| compound | symmetry | method | remark | top zone-centre optical mode [1/cm] |
|---|---|---|---|---|
| Ca2Mg3Pd2 | C2/m | HISS | without LO-TO splitting | 263 |